Simulation summary

formula  case  theory  remark  average Z*_Born(N) for directions perpendicular to c [e]  mean Z*∥(N), parallel to c [e]
Mg-Mo co-doped wurtzite GaN with 25% Mg and 8.33% Mo on the cation sites  unstressed, disorder represented by a single Ga32Mg12Mo4N48 quasirandom cell  r2SCAN+rVV10  the gap is narrow, which makes responses unsure  -2.58  -2.75
Zn-Ta co-doped wurtzite AlN with 33.3% Zn and 16.7% Ta on the cation sites  unstressed, disorder represented by a single Al24Zn16Ta8N48 quasirandom cell  r2SCAN+rVV10  -  -2.65  -2.90
wurtzite Al0.67Sc0.33N with La on 16.7% of the cation sites  (0001) film at -1% biaxial strain, one quasi-random Al24Sc16La8N48 cell  r2SCAN+rVV10  -  -3.02  -3.13
wurtzite AlN with B on 12.5% of the cation sites and La on 12.5% of the cation sites  stress-free, one quasi-random Al36B6La6N48 cell  r2SCAN+rVV10  -  -2.72  -2.87
Be-Ge co-doped wurtzite AlN with 16.7% Be and 16.7% Ge on the cation sites  unstressed, disorder represented by a single Al32Be8Ge8N48 quasirandom cell  r2SCAN+rVV10  -  -2.51  -2.66